monoclinic KPuGeO$_{5}$ (space group No. 15) by r2SCAN+U -> number of 3p electrons per potassium atom in filled states 6.0, occupied K 3p band centre relative to the VBM -11.18 eV, number of 6d electrons per plutonium atom in filled states 1.5, occupied Pu 6d band centre relative to the VBM -3.30 eV, number of 5f electrons per plutonium atom in filled states 4.6, occupied Pu 5f band centre relative to the VBM -1.86 eV
orthorhombic Ca$_{5}$Sn$_{2}$Te$_{2}$ (space group No. 64) by r2SCAN+rVV10 -> number of 5p electrons per tellurium atom in filled states 5.3, occupied Te 5p band centre relative to the VBM -3.04 eV
orthorhombic BaGdCuTe$_{3}$ (space group No. 63) by r2SCAN+rVV10 -> number of 5p electrons per barium atom in filled states 6.0, occupied Ba 5p band centre relative to the VBM -13.63 eV, number of 5d electrons per gadolinium atom in filled states 2.0, number of 4f electrons per gadolinium atom in filled states 7.1, occupied Gd 4f band centre relative to the VBM -5.46 eV, number of 3d electrons per copper atom in filled states 9.8
tetragonal Ba$_{2}$Ag$_{3}$AuGa$_{4}$ (space group No. 115) by r2SCAN meta-GGA -> number of 4s electrons per gallium atom in filled states 1.5, normalized first moment of the occupied Ga 4s projected density of states about E$_{F}$ -5.99 eV, number of 4p electrons per gallium atom in filled states 2.5, normalized first moment of the occupied Ga 4p projected density of states about E$_{F}$ -2.35 eV
triclinic Ba$_{11}$Ta$_{6}$S$_{26}$ (space group No. 1) by r2SCAN+rVV10 -> number of 5p electrons per barium atom in filled states 6.0, occupied Ba 5p band centre relative to the VBM -12.41 eV, number of 5d electrons per tantalum atom in filled states 3.6, number of 3p electrons per sulfur atom in filled states 4.9, occupied S 3p band centre relative to the VBM -2.19 eV
monoclinic SrNb(PO$_{4}$)$_{2}$ (space group No. 12) by r2SCAN meta-GGA -> number of 4d electrons per niobium atom in filled states 2.8, occupied Nb 4d band centre relative to the VBM -5.10 eV, number of 3p electrons per phosphorus atom in filled states 1.0, occupied P 3p band centre relative to the VBM -7.84 eV, number of 2p electrons per oxygen atom in filled states 5.0, occupied O 2p band centre relative to the VBM -5.63 eV
hexagonal Ba$_{2}$Au$_{12}$Al$_{7}$ (space group No. 174) by r2SCAN meta-GGA -> number of 5p electrons per barium atom in filled states 6.0, normalized first moment of the occupied Ba 5p projected density of states about E$_{F}$ -13.47 eV, number of 5d electrons per gold atom in filled states 9.7, normalized first moment of the occupied Au 5d projected density of states about E$_{F}$ -5.19 eV, number of 3p electrons per aluminum atom in filled states 2.5, normalized first moment of the occupied Al 3p projected density of states about E$_{F}$ -3.94 eV
tetragonal Rb$_{2}$BaPa$_{2}$S$_{7}$ (space group No. 139) by r2SCAN+rVV10 -> number of 4p electrons per rubidium atom in filled states 6.0, occupied Rb 4p band centre relative to the VBM -10.09 eV, number of 5p electrons per barium atom in filled states 6.0, occupied Ba 5p band centre relative to the VBM -12.89 eV, number of 6d electrons per protactinium atom in filled states 2.9, number of 5f electrons per protactinium atom in filled states 1.7
monoclinic Ca$_{3}$UNp$_{2}$N$_{6}$ (space group No. 12) by r2SCAN meta-GGA -> number of 5f electrons per neptunium atom in filled states 3.9, normalized first moment of the occupied Np 5f projected density of states about E$_{F}$ -1.11 eV, number of 2p electrons per nitrogen atom in filled states 4.1, normalized first moment of the occupied N 2p projected density of states about E$_{F}$ -3.19 eV
cubic Ba$_{2}$AgAs (space group No. 225) by r2SCAN+rVV10 -> number of 4p electrons per arsenic atom in filled states 4.8, occupied As 4p band centre relative to the VBM -1.54 eV
monoclinic Sr$_{3}$Ag$_{4}$Ga$_{2}$ (space group No. 12) by r2SCAN meta-GGA -> number of 4d electrons per silver atom in filled states 9.8, normalized first moment of the occupied Ag 4d projected density of states about E$_{F}$ -5.00 eV, number of 4s electrons per gallium atom in filled states 1.6, normalized first moment of the occupied Ga 4s projected density of states about E$_{F}$ -6.00 eV, number of 4p electrons per gallium atom in filled states 2.9, normalized first moment of the occupied Ga 4p projected density of states about E$_{F}$ -1.82 eV
trigonal Cs$_{3}$GdSb$_{2}$O$_{6}$ (space group No. 164) by r2SCAN meta-GGA -> number of 5p electrons per cesium atom in filled states 5.9, occupied Cs 5p band centre relative to the VBM -7.45 eV, number of 5d electrons per gadolinium atom in filled states 1.3, occupied Gd 5d band centre relative to the VBM -2.94 eV, number of 4f electrons per gadolinium atom in filled states 7.1, occupied Gd 4f band centre relative to the VBM -2.90 eV
CuZrF6 (space group P-1) by r2SCAN meta-GGA -> number of 3d electrons per copper atom in filled states 9.1, occupied Cu 3d band centre relative to the VBM -2.10 eV, number of 4d electrons per zirconium atom in filled states 1.5, occupied Zr 4d band centre relative to the VBM -5.07 eV, number of 2p electrons per fluorine atom in filled states 5.6, occupied F 2p band centre relative to the VBM -4.18 eV
monoclinic RaCrF$_{6}$ (space group No. 12) by r2SCAN+U -> number of 3d electrons per chromium atom in filled states 3.6, occupied Cr 3d band centre relative to the VBM -3.32 eV, number of 2p electrons per fluorine atom in filled states 5.6, occupied F 2p band centre relative to the VBM -2.99 eV
Zn2Ge3O8 (space group P4332) by r2SCAN meta-GGA -> number of 2p electrons per oxygen atom in filled states 5.1, occupied O 2p band centre relative to the VBM -2.58 eV
monoclinic Ba$_{8}$RhPtAg$_{2}$ (space group No. 10) by r2SCAN meta-GGA -> number of 5p electrons per barium atom in filled states 6.0, normalized first moment of the occupied Ba 5p projected density of states about E$_{F}$ -14.39 eV, number of 4d electrons per rhodium atom in filled states 9.1, normalized first moment of the occupied Rh 4d projected density of states about E$_{F}$ -1.82 eV, number of 5d electrons per platinum atom in filled states 9.5, normalized first moment of the occupied Pt 5d projected density of states about E$_{F}$ -3.03 eV